First-principles data

r²SCAN gives CaNiAu5As3 (space group I4mm) a total magnetic moment per atom of 0.00 μB/atom.

r2SCAN+rVV10 predicts that In4CdAs4Te (space group I-4, #82) has a total magnetic moment per atom of 0.00 μB/atom.

r²SCAN predicts that TaNi2Si (space group P63mc, #186) has a total magnetic moment per atom of 0.00 μB/atom.

r2SCAN+rVV10 gives MnSb2Se5 (space group P21/m, #11) a total magnetic moment per atom of 0.00 μB/atom.

r²SCAN predicts that Ag2Zr3B4 (space group R-3m, #166) has a total magnetic moment per atom of 0.00 μB/atom.

r²SCAN gives MoSr2O5 (space group Pnma, #62) a total magnetic moment per atom of 0.00 μB/atom.

r²SCAN gives ZnFe6 (space group Fmmm, #69) (remark: the magnetic order is undecided) a total magnetic moment per atom of 0.00 μB/atom.

r²SCAN predicts that Co2MnAs (space group P4/nmm, #129) has a total magnetic moment per atom of 0.58 μB/atom.

r²SCAN gives Hf2Ta2HgSi (space group F222) a total magnetic moment per atom of 0.00 μB/atom.

r²SCAN gives VIrO3 (space group P-31m, #162) (remark: the magnetic order is undecided) a total magnetic moment per atom of 0.10 μB/atom.

r²SCAN predicts that Cr3KCs2H12 (space group R-3m, #166) has a total magnetic moment per atom of 0.00 μB/atom.

r²SCAN gives Cr4Si3 (space group P2/m) (remark: the magnetic order is undecided) a total magnetic moment per atom of 0.00 μB/atom.